Calculated properties

amorphous TiSi2O6, one CH4 molecule, at one cell's bottleneck, in a ring of 1 Ti, 5 Si and 6 O atoms, centred 1.81 Å from the nearest atom of the undisturbed glass, closest contact H to O 2.07 Å by transition-state theory on r²SCAN+rVV10 (remark: not checked against measurements; a learned potential made the glass; uncertain by an order of magnitude or more; a real film may be far more permeable) → cell-specific log10 permeability (mol/(m s Pa), dilute gas, T = 25 °C) -49.2, cell-specific log10 permeability (mol/(m s Pa), dilute gas, T = 200 °C) -36.8, cell-specific log10 permeability (mol/(m s Pa), dilute gas, T = 400 °C) -30.5, cell-specific log10 permeability (mol/(m s Pa), dilute gas, T = 900 °C) -24.1